Ir3Rh3Pt2Al8 (C2/m, no. 12) | rev-vdW-DF2 | DOS near E_F (about ±0.4 eV) 0.277 states/eV per atom
La3Cu2Sn4 (C2/m, no. 12) | HSEsol+SOC | DOS near E_F (about ±0.2 eV) 0.305 states/eV per atom
Al2TaC2 (Immm, no. 71), pressurized to 4.5 GPa | LDA | DOS near E_F (about ±0.2 eV) 0.420 states/eV per atom
TiVGe (I4/mmm, no. 139) | PBEsol | mean atomic volume 14.7 Å³ per atom